First-principles data

Within DFT (r2SCAN), tetragonal ScAu2Sb [P4/mmm, #123] is found to have an absolute value of the nuclear quadrupole coupling constant of antimony of 591 MHz and a highest NQR transition frequency for Sb of 177 MHz.